## gas-phase ion-pair formation e⁻ + CF3C≡CF → C3F3⁺ + F⁻ + e⁻, parent molecule: tetrafluoropropyne
PBE0-D3(BJ)//ωB97X-D3(BJ) results
remark: not checked against measurements
thermodynamic energy threshold E_thr at 0 K: 9.64 eV

## gas-phase dissociative ionization e⁻ + As(OEt)2 → As(OEt)⁺ + OEt + 2 e⁻
B2GP-PLYP-D3(BJ)//ωB97X-D3(BJ) results
remark: not checked against measurements; a structure keeps a stray imaginary mode
thermodynamic energy threshold E_thr at 0 K: 10.79 eV

## Cl⁻ production by DEA to gas-phase CH₃Cl with CH₃ as the neutral fragment
CCSD(T)//ωB97X-D3(BJ) results
remark: not checked against measurements
thermodynamic energy threshold E_thr at 0 K: -0.03 eV

## F⁻ production by DEA to gas-phase BFBr₂ with BBr₂ as the neutral fragment
PBE0-D3(BJ)//ωB97X-D3(BJ) results
remark: not checked against measurements
thermodynamic energy threshold E_thr at 0 K: 3.62 eV